Q: What does OFR2 give for NbRh2Al3 [P4/mmm] (-1% biaxial strain in the (001) plane)?
A: The calculated band gap is 0.00 eV.

Q: What does evGW0@PBEsol give for trigonal zinc(II) sulfide (ZnS) [P3m1, #156] (+3.6% shear deformation between [0001] and [11̄00])?
A: The calculated minimum direct energy gap is 3.468 eV.
In experiments on unstrained ZnS (β, F-43m), the band gap is 3.6 eV (0 K).

Task: estimate the hybrid DFT (HSE06) result for rhombohedral Ba₃La₄O₉ [R3̄, #148].
Answer: calculated band gap 4.28 eV

Q: What does DFT (r2SCAN) give for NbW3Si8 [Pmmm]?
A: The λe-ph is 0.224 and the electronic mean free path at T = 300 K is 11.47 nm.